Computed values

1. BaBrI, neutral Br vacancy (VBr) in a sheet, supercell size: 36 atoms, reference: pure elements: DFT (PBEsol) defect formation energy 4.17 eV
2. intermetallic YAl₂ [#227], Si substitutional on Al (SiAl), 1-in-16 replacement: DFT (r2SCAN) density of states within about 0.4 eV of the Fermi level 0.424 states/eV per atom